HSE06 run on Ga2S2ClI in Pmm2 (remark: doubtful: it includes the strain energy of another functional's geometry) finished: formation energy = -0.67 eV/atom
BLYP run on AlB2-type CrB2 in P6/mmm finished: magnetic moment = 0.52 μB/atom
PBEsol run on Cd2Ca5 in C2/c finished: formation energy = -0.19 eV/atom
PET-OMat-S (machine-learned potential) run on Al4CuCo2Pt in R-3m finished: lowest optical phonon at the zone centre (negative if imaginary) = 78.12 cm⁻¹
r2SCAN+D3(BJ) run on BaAs2Cl8 in C2/m (remark: doubtful) finished: hole mass (harmonic mean over directions) = 2.207 m_e
SCAN run on FeCaOTe in P2_1/m finished: magnetic moment = 0.00 μB/atom
PET-OMat-S (machine-learned potential) run on Zr2C in P-3m1 finished: bulk modulus = 128 GPa
r2SCAN run on Al6Ga2N4Sb3As in Cm finished: shortest distance from Sb to its first shell of neighbours = 2.701 Å, longest distance from Sb to its first shell of neighbours = 2.999 Å
rMS-RPBEl run on Fe5CoRh2 in I4/mmm, -2.25% biaxial strain in the (001) plane finished: magnetic moment = 2.28 μB/atom
HSE12 run on Cd5FeY in P4/mmm, -1.6% (110) biaxial strain (remark: not the ground state) finished: theoretical band gap = 0.00 eV
HSE06 run on Hf3S2Te4 in P3m1 finished: density of states within about 0.2 eV of the Fermi level = 0.090 states/eV per atom
HSE12 run on Zr4GaSi in I422, at 3 GPa finished: density of states within about 0.2 eV of the Fermi level = 0.527 states/eV per atom
r2SCAN run on CoIrV6 in I4/mmm (remark: doubtful: it includes the strain energy of another functional's geometry) finished: formation energy = -0.28 eV/atom
MACE-MPA-0 (machine-learned potential) run on Nb2AlN in P63/mmc, -1.2% biaxial strain in the (10-10) plane finished: volume = 14.0 Å³/atom
N12 run on PtNi2Ti in P4/mmm (remark: doubtful: the average over energy may be far from the value at the Fermi level itself, and can even change the other way) finished: density of states within about 0.2 eV of the Fermi level = 0.480 states/eV per atom
r2SCAN run on TiB2 (titanium diboride) in P6/mmm, using the InB2 cell parameters finished: mean distance to the nearest neighbour = 2.124 Å, mean distance from the Ti site to its 12 nearest neighbours = 2.760 Å
PBEsol run on In4AgI5 in R-3m finished: formation energy = -0.49 eV/atom
HSE06 run on Mg2V2O7 (magnesium pyrovanadate) in P-1, -1.5% (001) biaxial strain (remark: doubtful) finished: electron effective mass = 3.89 m_e
r2SCAN run on ZnBeCu4Ge2Se6Te2 in Pm, -0.8% (001) biaxial strain finished: volume = 22.1 Å³/atom
mBEEF run on CoAuO2 in R-3m finished: theoretical smallest direct gap = 1.362 eV
PBEsol run on AlPt2Y in P6_3/mmc finished: bulk modulus = 143 GPa
LDA run on L12 trinickel silicide, [110]–[001] shear strain: +1.2% finished: density of states within about 0.2 eV of the Fermi level = 0.521 states/eV per atom, mean Fermi velocity = 1.548 10⁵ m/s, energy relative to the unstrained cell = 0.699 meV/atom, shear stress = 1.849 GPa
LDA run on Mg2SeS in P-4m2, [100] axis strained uniaxially by -2% finished: volume = 23.8 Å³/atom
r2SCAN run on BiInLi2Br6 in R-3 (remark: doubtful) finished: electron effective mass = 0.62 m_e